Simulation summary

formula; symmetry; system; functional; remark; result; measured
monoclinic TaNbVN3; Pm; +2.4% biaxial strain in the (100) plane, other dimensions held; DFT (PBE); -; "density of states within about 0.4 eV of the Fermi level 0.147 states/eV per atom; energy relative to the unstrained cell 27.83 meV/atom; mean in-plane stress, positive in tension 17.52 GPa"; -
monoclinic Mn5SbCo2O12; C2/m; -; PBE+U; -; magnetic moment 1.20 μB per atom; -
tetragonal HfSi4C5; I-4; -; GFN1-xTB (tight binding); without LO-TO splitting; highest zone-center phonon 723 cm⁻¹; -
Ta2SiGe3; Amm2; -; DFT (r2SCAN); doubtful: it includes the strain energy of another functional's geometry; formation energy -0.18 eV per atom; -
TaNb4C5; R-3m; -; PET-OMAD-S (machine-learned potential); -; volume 11.0 Å³ per atom; -
Ti2CN; P4/mmm; -; DFT (PBEsol); -; "density of states at the Fermi level 0.307 states/eV per atom; mean Fermi velocity 6.104 10⁵ m/s"; -
trigonal B2NP; P3m1; +2% biaxial strain in the (11-20) plane, other dimensions held; DFT (PBE); without LO-TO splitting; highest zone-center phonon 898 cm⁻¹; -
tetragonal GaPSe4; I-4; -3.6% biaxial strain in the (001) plane, other dimensions held; HSE06@PBE; -; calculated band gap 2.10 eV; -
PtCuAl3; P3m1; +2% biaxial strain in the (0001) plane; EAM (force field); without LO-TO splitting; highest zone-center phonon 312 cm⁻¹; -
trigonal Sc2Ge2Te5; P-3m1; -1.2% biaxial strain in the (0001) plane; hybrid DFT (HSE06); -; calculated band gap 0.88 eV; -
BaAuInAs2; P3m1; -; hybrid DFT (HSE06); -; calculated band gap 0.00 eV; -
ordered Hf0.5Zr0.5S2; -; sheet, +2.4% uniaxial strain along a shortest lattice vector; DFT (LDA); -; ionization energy 6.59 eV; -
trigonal lanthanum oxyselenide (La2O2Se); P-3m1; +1% biaxial strain in the (10-10) plane; DFT (LDA); -; hole mass (harmonic mean over directions) 0.911 m_e; -
orthorhombic ordered Hf0.5Ti0.5O2; Pmmn; at 20 GPa; DFT (PBE); -; "longest distance from Ti to its first shell of neighbours 1.950 Å; change in volume -9.340 %"; -
Ru2Cl3Br3; Pm; -; PBE+D3(BJ); -; "shortest distance from Ru to its first shell of neighbours 2.359 Å; longest distance from Ru to its first shell of neighbours 2.497 Å"; -
orthorhombic WMoO5; Amm2; -1.5% biaxial strain in the (100) plane; DFT (PBE); -; volume 13.1 Å³ per atom; -
orthorhombic Ti2N2O; Cmc2_1; +1.5% biaxial strain in the (010) plane, other dimensions held; DFT (PBEsol); -; "energy relative to the unstrained cell 6.059 meV/atom; mean in-plane stress, positive in tension 4.199 GPa"; -
orthorhombic RuCoPtNi; Pmmm; -; rev-vdW-DF2; -; "density of states within about 0.2 eV of the Fermi level 1.680 states/eV per atom; spin polarisation near the Fermi level -11.85 %; largest spin moment on one atom 1.246 μB"; -
AsSe; Fm-3m; on the lattice of AsTe; DFT (PBEsol); doubtful; "density of states within about 0.2 eV of the Fermi level 0.781 states/eV per atom; mean Fermi velocity 11.03 10⁵ m/s"; -
trigonal HfCrCN; P3m1; on the lattice of HfMoCN; DFT (PBEsol); doubtful; "mean distance to the nearest neighbour 2.171 Å; mean distance from the Cr site to its 6 nearest neighbours 2.126 Å"; -
tetragonal CoPt2Ni9; P4/mmm; -; PET-OMat-S (machine-learned potential); -; bulk modulus 204 GPa; -
orthorhombic ordered Si0.5Ge0.5; Pmm2; -; DFT (PBE); -; volume 22.0 Å³ per atom; -
monoclinic Nb2TiVO8; Cm; +1.5% uniaxial strain along [001], other dimensions held; DFT (LDA); -; "mean distance to the nearest neighbour 1.882 Å; shortest distance from Ti to its first shell of neighbours 1.764 Å; longest distance from Ti to its first shell of neighbours 2.328 Å"; -
FeNiB2; Amm2; -1% biaxial strain in the (001) plane; DFT (PBEsol); -; "density of states within about 0.2 eV of the Fermi level 0.451 states/eV per atom; mean Fermi velocity 3.047 10⁵ m/s; spin polarisation near the Fermi level 5.60 %; largest spin moment on one atom 0.922 μB; energy relative to the unstrained cell 2.552 meV/atom; mean in-plane stress, positive in tension -5.274 GPa"; -
trigonal K3NaSe2O8; P-3m1; on the lattice of K3NaS2O8; DFT (r2SCAN); -; "shear modulus (Hill average) 28.77 GPa; Young's modulus (Hill average) 73.22 GPa; elastic constant C11 92.26 GPa; elastic constant C12 35.15 GPa; elastic constant C13 25.13 GPa"; -
cubic IrCo3; Pm-3m; on the lattice of TaCo3; PET-OMat-S (machine-learned potential); without LO-TO splitting; highest zone-center phonon 196 cm⁻¹; -
trigonal Ru3Ir2Co; P-3m1; -1.5% uniaxial strain along [0001]; DFT (PBEsol); -; "density of states within about 0.2 eV of the Fermi level 1.058 states/eV per atom; spin polarisation near the Fermi level -5.99 %; largest spin moment on one atom 1.187 μB; energy relative to the unstrained cell 5.768 meV/atom; uniaxial stress, positive in tension -9.398 GPa"; -
monoclinic CdHgZn2S4; Cm; -; PBE0@PBE; -; calculated smallest direct gap 2.542 eV; -
zinc blende indium monophosphide; -; -; AM05; -; "Poisson's ratio (Hill average) 0.280; Vickers hardness (empirical estimate) 5.030 GPa; longitudinal speed of sound in a polycrystal 4.820 km/s; transverse speed of sound in a polycrystal 2.665 km/s; elastic Debye temperature 299.1 K"; Poisson's ratio 0.369 (zincblende, single crystal, 300 K, stress and transverse strain within {111} plane, from measured elastic constants, ultrasonic wave velocities), Knoop hardness 535 kgf/mm² (zincblende, 300 K), longitudinal speed of sound 4.99 km/s, transverse speed of sound 3.1 km/s (zincblende, 300 K), Debye temperature 321 K (zincblende, 300 K)
orthorhombic Cs2Au2Br5F; Fmm2; -; PET-MAD-S 1.6 (machine-learned potential); without LO-TO splitting; highest zone-center phonon 424 cm⁻¹; -
orthorhombic ordered HgS0.5Se0.5; Pmc2_1; -; DFT (PBEsol); -; bulk modulus 55 GPa; -
monoclinic TiCo4Ni3Si4; Pm; -; PET-OMat-S (machine-learned potential); -; "shear modulus (Hill average) 62.86 GPa; Young's modulus (Hill average) 170.2 GPa"; -